Experimentally, K (Im-3m) has a bulk modulus of 3.1 GPa (293 K). MACE-MPA-0 (machine-learned potential) gives K in Im-3m a bulk modulus of 4 GPa.

r²SCAN gives orthorhombic NiAu4Cu3 in Pmmm, orthorhombic a bulk modulus of 163 GPa.

PET-OMat-S (machine-learned potential) predicts that orthorhombic PbSn2HgSe4 in Imma, orthorhombic (Imma order with 62% unlike pairs) has a bulk modulus of 48 GPa.

LDA gives hexagonal RbKNaAs in P63mc, hexagonal a bulk modulus of 19 GPa.